{"formula": "amorphous InGaZnO4 (cooled at 270 K/ps)", "case": "Ga atom (with a share of the trapped electrons; neighbours O at 1.89, 1.90, 1.95 and 2.19 Å; nearest metal Zn at 2.60 Å; 3.64 Å from the defect) at an O vacancy holding one H (charge -1; as H on metal; the missing O was bonded to 2 In and 2 Zn; nearest metals Zn at 1.8 Å, In at 2.1 Å, Zn at 2.1 Å, In at 2.4 Å and Ga at 3.3 Å)", "xc": "HSE06 ΔSCF on r2SCAN geometries", "remark": "not checked against measurements; a learned potential made the glass; it may ionize in a larger cell; metals trap two of the electrons, and in HSE06 such forms are almost never as stable as charge +1; without the cell's charged background, about 0.2 eV higher per unit of positive charge", "Ga 2p binding energy relative to the average for gallium in the defect-free film [eV]": -0.75}
{"formula": "monoclinic gallium oxide", "case": "Cl(O)–N(O) center, charge 0, on the O site with 3 Ga at 1.84 to 1.94 Å and the O site with 4 Ga at 1.87 to 2.07 Å, atom: Ga with 4 O at 1.94 to 2.06 Å, 1 N at 1.96 Å and 1 Cl at 2.44 Å, 2.0 Å from the defect", "xc": "PBEsol ΔSCF on r2SCAN geometries", "remark": "such values missed their lab check, which had only other elements", "Ga 2p BE shift referenced to the same crystallographic site in the pristine host [eV]": -0.11, "ΔE_B(Ga 2p) relative to the perfect-crystal Ga site average [eV]": -0.18}